Simulation summary

r²SCAN on r²SCAN+rVV10 geometries run on bare (111)-oriented iridium surface, surface Ir atom (bonded to 9 Ir, and to C and Al of the adsorbate; 0.2 Å above the adsorbate-free surface's top heavy atom; one of 2 alike) beside intact adsorbed AlEt3, adsorption density 0.98 nm⁻² (remark: partly dissociated, with a bond stretched by over 18%) finished: ground-state Bader charge of Ir = -0.22 e, Bader atomic charge q(Ir) in the core-hole final state, hole charge counted = -0.34 e